| compound | space group | functional | E(trial's own order) − E(lowest order found, collinear or not) [meV per magnetic atom] | frozen-geometry noncollinear (NCL) energy gain [meV per magnetic atom] | spin-spin angle θij of the nearest noncollinear pair [deg] | energy lowering from the most stable collinear to a non-collinear spin structure [meV per magnetic atom] | energy gain of noncoplanar order over the lowest coplanar or collinear state [meV per magnetic atom] | energy gain of the most stable spin configuration, collinear or otherwise, over ferromagnetic alignment [meV per magnetic atom] |
|---|---|---|---|---|---|---|---|---|
| hexagonal FeInO3 | P63/mmc | r²SCAN+U | 12.1 | 16.2 | 120 | 12.1 | 0.0 | 202 |